Simulation summary

When a C atom (bonded to 1 O at 1.48 Å and 3 Si at 1.89 to 1.91 Å; 3.2 Å from the defect's centre; 0.8 Å into the 4H-SiC from the interface at the C face (000-1) of 4H-SiC) at a C dangling bond (backed by three Si) with added F (charge 0; at the interface at the C face (000-1) of 4H-SiC) in a stack of SiO2 on the polar faces of 4H-SiC (model 3) is calculated with PBEsol ΔSCF on HSE06 geometries (remark: atoms' shifts narrowly missed their lab check; one small model of the interface), the shift in the carbon 1s core-electron binding energy from its mean inside the pristine 4H-SiC is 1.64 eV, the C 1s binding energy shift due to initial-state effects, relative to the line averaged over the 4H-SiC interior before the defect is introduced is 1.41 eV and the screening term in ΔEB(C 1s), with the mean line inside the defect-free 4H-SiC taken as zero is 0.23 eV.
When an interstitial tungsten atom (W_i) in CoSi2 (Fm-3m, no. 225) is calculated with PBEsol on r²SCAN geometries (remark: not checked against measurements), the solution energy of W relative to bulk W is 0.71 eV.
When As on Ga's site in α-Ga2O3 (R-3c) (neutral, 1e20 defects/cm³, averaged over directions) is calculated with PBEsol (partly with r²SCAN force constants) + T-matrix and Boltzmann transport (remark: the same calculation in r2SCAN missed its lab check; may not be converged in the phonon mesh), the relative lowering of the 300 K lattice thermal conductivity is 7.6 % and the Δ(1/κ) at room temperature is 5.4 m K/kW.
We ran scalar-relativistic PBE0 on the Mn–Pd pair (neutral atoms, isolated) (lowest state identified, atoms colliding head-on, vs. initial relative kinetic energy) (remark: not checked against measurements) and found that its distance of closest approach at 1 eV is 1.799 Å, its distance of closest approach at 3 eV is 1.702 Å, its distance of closest approach at 10 eV is 1.520 Å, its distance of closest approach at 30 eV is 1.289 Å, its distance of closest approach at 100 eV is 1.031 Å and its distance of closest approach at 300 eV is 0.810 Å.
When a native carbon interstitial (C_i) in 3C-SiC (F-43m, no. 216) (most stable geometry for each charge state) is calculated with DD-r²SCAN (remark: not checked against measurements), the lowest principal value of the defect elastic dipole, q = +1, Fermi energy at the valence-band maximum (expansion positive) is 8.7 eV, the intermediate principal double-force moment of the defect (elastic dipole, positive = expansive), charge +1, Fermi level at the top of the valence band is 18.7 eV and the largest principal elastic dipole component, q = +1, Fermi level referenced to and set at the VBM (positive sign for lattice dilation) is 24.7 eV.
When the gas-phase reaction Ir(cod)Cp → Ir(cyclo[CH2CH2CHCHCH2CHCHCH])Cp + H (cod: 1,5-cyclooctadiene) is calculated with a collision-limit estimate on ωB97M-V//PBE0-D3(BJ) with Lindemann falloff (remark: not checked against measurements), the log10 of an upper bound on the rate constant in s⁻¹ at 300 °C, in 100 Pa of N2 is -17.6.
When the gas-phase DI channel e⁻ + PbH2 → 2e⁻ + PbH⁺ + H is calculated with ωB97M-V//ωB97X-D3(BJ) (remark: not checked against measurements), the minimum energy thermochemically required for the reaction at 0 K is 9.41 eV.
When the gas-phase dissociation IrMeF2⁻ → IrMeF⁻ (rearranged) + F is calculated with ωB97M-V//ωB97X-D3(BJ) (remark: not checked against measurements; unsure, as CCSD(T) disagrees; a ground state's spin is unsure), the fragmentation energy at 0 K is 4.70 eV.